First-principles data

formula	system	method	remark	energy barrier from the adsorbed reactants to the transition state [eV]	relative TS energy (separated reactants = 0) [eV]	reverse barrier [eV]	effective barrier (largest energy rise from an earlier to a later state along the pathway) [eV]
F-Si(100) surface (2×1, 1 F on each dimer atom)	etch step (*Si)2(*SiF)SiF + HCl(g) → (*Si)2SiClF + *SiHF (HCl breaking the Si-Si dimer bond), lateral cell size: 1.18 nm²	HSE06-D3(BJ)//r²SCAN+rVV10 with a ωB97M-V cluster correction	r2SCAN+rVV10 missed its lab check on barriers	1.63	1.45	2.66	1.63